Calculated properties

fluorinated monoclinic HfO2(001), with 7.6 bridging F per nm², surface Hf atom (bonded to 4 O and 2 F, and to Cl of the adsorbate; 1.1 Å below the adsorbate-free surface's top heavy atom) beside intact adsorbed Cl2, coverage 0.95 per nm²; r²SCAN ΔSCF on r²SCAN+rVV10 geometries (remark: its lab check passed, but had no case like this; one of several forms of this termination; the surface is metastable, as it has a lower form; less sure for a transition metal in a compound); XPS chemical shift of Hf 4f7/2 from the substrate component 0.14 eV; ΔBE_initial(Hf 4f7/2) vs. substrate peak -0.08 eV; core-hole screening contribution to the Hf 4f7/2 BE shift relative to the substrate signal 0.22 eV